Simulation summary

| Formula | Space group | Case | Functional | Result |
|---|---|---|---|---|
| Al1 Mg1 Pt2 | I4/mmm, tetragonal | - | TPSS | average DOS within approximately ±0.2 eV of the Fermi level 0.263 states/eV per atom; average electron speed at the Fermi level 9.229 10⁵ m/s |
| Hf1 Mo4 Ta1 | P-3m1, trigonal | lattice parameters set to TaNbMo<sub>4</sub> values | DFT (r2SCAN) | average DOS within approximately ±0.2 eV of the Fermi level 0.708 states/eV per atom; isotropically averaged Drude plasma energy 6.832 eV; basal-plane Drude plasma energy ħω_p 6.756 eV; ħω_p,c 6.980 eV; ⟨ρλ⟩ (orientational average) 7.411 10⁻¹⁶ Ω m²; basal-plane ρλ 7.583 10⁻¹⁶ Ω m² |
| TaInS2 | P-6m2 | +2.4% uniaxial strain along [0001] | DFT (PBEsol) | average DOS within approximately ±0.2 eV of the Fermi level 0.355 states/eV per atom; average electron speed at the Fermi level 5.225 10⁵ m/s; isotropically averaged Drude plasma energy 3.734 eV; basal-plane Drude plasma energy ħω_p 4.028 eV; ħω_p,c 3.062 eV; ⟨ρλ⟩ (orientational average) 21.71 10⁻¹⁶ Ω m² |
| Cd1 F6 Ga1 | R-3, rhombohedral | - | vdW-DF2 | average DOS within approximately ±0.2 eV of the Fermi level 1.193 states/eV per atom |
| Nb1 Ru5 | P-62m, hexagonal | - | optB88-vdW | average DOS within approximately ±0.2 eV of the Fermi level 1.039 states/eV per atom |
| HfNbSi2As2 | P4mm | - | r2SCAN+SOC | average DOS within approximately ±0.2 eV of the Fermi level 0.251 states/eV per atom |
| ordered Ga<sub>0.75</sub>Al<sub>0.25</sub>P<sub>0.5</sub>Sb<sub>0.5</sub> | P3m1, trigonal | -2% uniaxial deformation along [11-20] | optPBE-vdW | average DOS within approximately ±0.2 eV of the Fermi level 0.054 states/eV per atom; E<sub>strained</sub> − E<sub>unstrained</sub> 2.849 meV/atom; uniaxial stress σ (positive in tension) -1.762 GPa |
| Al1 Mg4 Pd1 | I422, tetragonal | - | WC | average DOS within approximately ±0.2 eV of the Fermi level 0.322 states/eV per atom |
| Ca2 In1 N1 Pd1 | P4/mmm, tetragonal | - | optB86b-vdW | average DOS within approximately ±0.2 eV of the Fermi level 0.680 states/eV per atom |
| MnP-type PdSi | Pnma | -3% biaxial strain in the (001) plane | hybrid DFT (HSE06) | average DOS within approximately ±0.2 eV of the Fermi level 0.235 states/eV per atom; E<sub>strained</sub> − E<sub>unstrained</sub> 19.30 meV/atom; mean biaxial stress (tension positive) -7.095 GPa |
| ordered IrIn<sub>0.5</sub>Ga<sub>0.5</sub> | P4/mmm, tetragonal | - | mBEEF | average DOS within approximately ±0.2 eV of the Fermi level 0.296 states/eV per atom |
| B1 Ga3 In1 Sb5 | R3m, rhombohedral | - | r2SCAN+SOC | average DOS within approximately ±0.2 eV of the Fermi level 0.042 states/eV per atom |